Calculations on TlBi(SeO3)2 [P-3m1] with r2SCAN yield a volume of 22.5 Å³/atom.